Simulation summary

## Ti2C (dititanium carbide) (R-3m), spin-orbit: if heavy
r²SCAN results
ω_log (r2SCAN, with any SOC correction): 28.4 meV
defect-free London length λL calculated with r2SCAN, including the spin-orbit correction if any: 62 nm
ξ0 (clean limit, r2SCAN + any SOC correction): 681 nm
product λ⟨ω²⟩ of EPC constant and mean square phonon frequency in r2SCAN, with any SOC correction: 578 meV²

## Nb4C3 (C2/m), spin-orbit: if heavy
r²SCAN results
ω_log (r2SCAN, with any SOC correction): 30.0 meV
defect-free London length λL calculated with r2SCAN, including the spin-orbit correction if any: 55 nm
ξ0 (clean limit, r2SCAN + any SOC correction): 416 nm
relative spread of the superconducting gap over the Fermi surface (r2SCAN, with any SOC correction): 71 %
product λ⟨ω²⟩ of EPC constant and mean square phonon frequency in r2SCAN, with any SOC correction: 794 meV²
clean-limit depairing current density: 8 MA/cm²

## NbPd7 (Cmmm), spin-orbit: if heavy
r²SCAN results
ω_log (r2SCAN, with any SOC correction): 15.9 meV
product λ⟨ω²⟩ of EPC constant and mean square phonon frequency in r2SCAN, with any SOC correction: 59 meV²

## Ti8CN3 (Cmmm), spin-orbit: if heavy
r²SCAN results
ω_log (r2SCAN, with any SOC correction): 32.6 meV
electron–phonon coupling constant times mean square phonon energy: 492 meV²